amorphous Se-As (30 at.% As, balance Se) was studied in r2SCAN+rVV10 (remark: a learned potential made the glass; its conductivities tend to be high), where its Cahill-Pohl minimum thermal conductivity at 300 K equals 0.25 W/(m K), its Cahill-Pohl minimum thermal conductivity at high temperature equals 0.25 W/(m K), its longitudinal speed of sound equals 2.11 km/s and its transverse speed of sound equals 1.12 km/s. amorphous Sn0.51Zn0.29Zr0.11In0.09O1.67 was studied in r2SCAN+rVV10 (remark: a learned potential made the glass), where its Cahill-Pohl minimum thermal conductivity at 300 K equals 0.96 W/(m K), its Cahill-Pohl minimum thermal conductivity at high temperature equals 1.1 W/(m K), its longitudinal speed of sound equals 5.24 km/s and its transverse speed of sound equals 2.65 km/s.